Crystal & Symmetry & Case & measured & Theory & Remark & Result \\
\hline
Sc$_3$BC$_3$ & - & (110) film, with a thickness of about 12 Å, orientation given in the ordered crystal's own axes & - & HSE06 & - & density of states within about 0.2 eV of the Fermi energy 0.119 states/eV per atom \\
HgSnBi2 & Fm-3m & (110) surface, 13.5 Å film & - & r2SCAN & doubtful & density of states within about 0.2 eV of the Fermi energy 0.415 states/eV per atom \\
TaMoSe4 & - & Sb substituting for Se (next to 3 Ta) in a sheet, 1 in 24 & - & LDA & doubtful: it includes the strain energy of another functional's geometry & substitution energy 2.18 eV \\
orthorhombic ordered CrTeBr$_{0.5}$I$_{0.5}$ & Pmm2, no. 25 & sheet, 1L nanosheet & - & rVV10 & - & magnetic moment 1.01 μB per atom \\
monoclinic Fe$_2$Ni$_5$ & C2/c, no. 15 & - & - & r2SCAN+rVV10 & - & density of states within about 0.4 eV of the Fermi energy 0.831 states/eV per atom; spin polarization near E$_F$ -66.78 %; largest on-site spin moment 3.108 μB \\
stannite copper cadmium tin selenide & - & - & - & LDA & - & calculated HOMO-LUMO gap 0.000 eV \\
triclinic Ga$_7$P$_2$As$_2$Sb$_3$ & P1, no. 1 & Zn incorporated on the Ga sublattice (next to 4 Sb), 1/14 substitution & - & PBEsol & - & substitution energy 0.35 eV \\
TaAsO5 & P4/n & (100) surface, 10.0 Å film & - & HSE06 & - & average nearest-neighbor distance 1.717 Å; slab thickness between the outermost nuclei 9.604 Å; shortest interatomic contact 1.600 Å \\
monoclinic HgZn$_2$SeTe$_2$ & Pm, no. 6 & - & - & PBEsol & - & formation energy per atom -0.35 eV per atom \\
tetragonal Y$_5$SnS$_4$(001) & I4/m, no. 87 & film 11.2 angstroms in thickness & - & r2SCAN & - & density of states within about 0.2 eV of the Fermi energy 0.309 states/eV per atom \\
tetragonal MnCo$_3$Ga$_4$(110) & P4/mmm, no. 123 & film 3.9 angstroms in thickness & - & HSEsol & doubtful: it includes the strain energy of another functional's geometry & surface energy σ 1.10 J m-2 \\
monoclinic Pb$_4$O$_2$SBr$_2$(010) & C2/m, no. 12 & film 4.1 angstroms in thickness & - & HISS & doubtful: it includes the strain energy of another functional's geometry & surface energy σ 0.24 J m-2 \\
rhombohedral RbTlI$_2$(10-10) & R-3m, no. 166 & film 5.8 angstroms in thickness & - & N12-SX & doubtful: a label or description may not fit the structure that was computed & calculated energy band gap 3.50 eV \\
tetragonal ordered BaZr$_{0.5}$Ti$_{0.5}$N$_2$ & P4mm, no. 99 & neutral Ba vacancy (14-fold site), calculated in a cell of 32 atoms & - & HSE06 & doubtful: the moment doesn't fit the electron count, so bands are partly filled on this k-mesh & calculated largest energy gap near the Fermi level 1.634 eV; calculated HOMO-LUMO gap 0.000 eV; net spin magnetization integrated over the cell 0.998 μB; largest on-site spin moment 0.108 μB \\
LaNiO6At & P312 & neutral La interstitial, 27-atom cell & - & r2SCAN & - & net spin magnetization integrated over the cell 3 μB; largest on-site spin moment 0.876 μB \\
tetragonal ordered ZrPdAgIn$_{0.5}$Al$_{0.5}$ & P-4m2, no. 115 & neutral In-on-Pd antisite defect, calculated in a cell of 32 atoms & - & WC & - & density of states within about 0.4 eV of the Fermi energy 0.354 states/eV per atom \\
Ga3PAs2 & C2221 & (110) surface, 5.3 Å film & - & r2SCAN & doubtful: the cells may differ in a second way, such as a distortion that only some of them made, so their differences needn't come from the stated change & E$_{vac}$ − E$_{VBM}$ 4.94 eV \\
monoclinic AgGaOS(001) & P2$_1$/c, no. 14 & film 11.6 angstroms in thickness & - & vdW-DF2 & - & E$_{vac}$ − E$_{CBM}$ 4.71 eV \\
cubic ScCo & Pm-3m, no. 221 & - & - & HSE03 & - & magnetic moment 0.00 μB per atom \\
Sc3Ni8In & R3m & Ga substituting for In, 1 in 4 & - & HSE06 & doubtful: it includes the strain energy of another functional's geometry & substitution energy -0.19 eV \\
monoclinic vanadium pentoxide & P2$_1$/c, no. 14 & sheet, 1L nanosheet & - & LDA & - & E$_{vac}$ − E$_{VBM}$ 9.05 eV \\
tetragonal NbSn$_2$(100) & I4/mmm, no. 139 & film 3.6 angstroms in thickness & - & PBEsol & - & density of states within about 0.2 eV of the Fermi energy 1.331 states/eV per atom \\
CeCoGe & P4/nmm & (100) surface, 4.1 Å film & - & PBEsol & doubtful & density of states within about 0.2 eV of the Fermi energy 1.907 states/eV per atom \\
Cu2O & P43212 & (101) surface, 7.0 Å film & Cu2O (Pn-3m): ionisation energy 5.15 eV (photoemission threshold) & BEEF-vdW & doubtful: the cells may differ in a second way, such as a distortion that only some of them made, so their differences needn't come from the stated change & E$_{vac}$ − E$_{VBM}$ 5.25 eV \\